With vdW-DF, we obtain for In<sub>3</sub>PAs<sub>2</sub> [#164] (remark: doubtful) a D(E) averaged from about 0.2 eV below to about 0.2 eV above E<sub>F</sub> of 0.587 states/eV per atom.
Calculations on MgSrO<sub>4</sub> [#12] (under an applied pressure of 12 GPa) with r²SCAN yield a V/N of 10.9 Å³/atom.
Calculations on NiPd<sub>5</sub>In<sub>4</sub> [#12] with r2SCAN+rVV10 (remark: doubtful) yield a D(E) averaged from about 0.2 eV below to about 0.2 eV above E<sub>F</sub> of 0.388 states/eV per atom.
Calculations on Ta6WPd [I4/mmm] with SevenNet-0 (machine-learned potential) yield a modulus of rigidity (Hill average) of 28.47 GPa, an aggregate Young's modulus Y (VRH) of 81.85 GPa, a single-crystal elastic constant C11 of 274.0 GPa, a single-crystal elastic constant C12 of 179.4 GPa, a single-crystal elastic constant C13 of 201.0 GPa and a single-crystal elastic constant C33 of 251.8 GPa.
Calculations on Co2In2Cu [R3m] with vdW-DF2 yield a D(E) averaged from about 0.2 eV below to about 0.2 eV above E<sub>F</sub> of 1.027 states/eV per atom, a spin polarisation in the vicinity of the Fermi level of -54.43 % and a largest local magnetic moment (spin contribution) of 1.123 Bohr magnetons.
Calculations on Pb<sub>7</sub>Se<sub>3</sub>Te<sub>4</sub> [#160] with r²SCAN (remark: doubtful) yield a m<sub>e</sub>* of 0.20 mₑ.
Calculations on B3Al4As6Sb [Imm2] with PET-MAD-S 1.6 (machine-learned potential) yield an incompressibility of 84 GPa.
With HSE, we obtain for Rb<sub>2</sub>PbTe<sub>2</sub> [#72] ((001) biaxial strain, ε<sub>∥</sub> = +1.5%, ε<sub>⊥</sub> = 0) a calculated minimum direct band gap of 1.994 eV, a m<sub>h</sub>* (harmonic average over directions) of 1.508 mₑ, an energy difference ΔE with respect to the unstrained lattice of 2.039 meV per atom and a mean biaxial stress (tension positive) of 0.449 GPa.
With HSE, we obtain for Ni<sub>9</sub>GeSb<sub>2</sub> [#123] (-1% axial strain in the [001] direction) a calculated VBM–CBM gap of 0.00 eV.
With PET-MAD-S 1.6 (machine-learned potential), we obtain for RhZn<sub>2</sub>Ga [#11] a modulus of rigidity (Hill average) of 52.58 GPa, an aggregate Young's modulus Y (VRH) of 138.1 GPa, an isotropic Poisson ratio (VRH) of 0.314, a longitudinal wave speed c<sub>L</sub> in a polycrystal of 4.633 km s⁻¹, a polycrystalline shear wave velocity of 2.415 km s⁻¹ and a θ<sub>D</sub> from elastic constants of 334.0 K.
With HSE06+D3(BJ), we obtain for C<sub>6</sub>H<sub>4</sub>S<sub>4</sub> [#14] (under an applied pressure of 3 GPa) a m<sub>e</sub>* of 1.05 mₑ.
With MACE-MPA-0 (machine-learned potential), we obtain for Mn<sub>3</sub>MoO<sub>6</sub> [#148] a lowest ω<sub>opt</sub>(Γ) (< 0 if imaginary) of 65.95 1/cm.